Calculated properties

Calculations on Sn$_{2}$Sr$_{4}$Se$_{9}$ (Pbam, #55) with r2SCAN+rVV10 yield a NN Se–Se separation of 2.43 Å, a Sn–Se nearest-neighbor distance of 2.53 Å and a Sr–Se nearest-neighbor distance of 3.13 Å.
With r²SCAN, we obtain for AlGaZnNb (I-4m2, #119) a plasma energy ħω_p of 4.24 eV, a root mean square (RMS) electron velocity on the Fermi surface of 5.67 ×10⁵ m/s, a product of resistivity and mean free path of 16.0 ×10⁻¹⁶ Ω m², a lowest plasma frequency ω$_{p}$ of 4.19 eV, a ħω_p (max) of 4.35 eV and a resistivity × MFP along the best axis of 15.4 ×10⁻¹⁶ Ω m².